Computed values

With r2SCAN+D4, we obtain for Ba2CuAgO3 in No. 8 (remark: doubtful: it includes the strain energy of another functional's geometry) an enthalpy of mixing ΔH_mix from the C2/m end members Ba2Cu2O3 and Ba2Ag2O3 of 6.761 meV/atom.